| Crystal | Symmetry | Functional | Calculated band gap E_g [eV] |
|---|---|---|---|
| GaInTe3 | No. 11 | HSE06+D3(BJ) | 0.5 |
| In2Sc2YN5 | No. 8 | HSE06 | 2.3 |